Ni12AlAgCu2 (P-1) | HSE06 hybrid DFT | computed energy gap 0.00 eV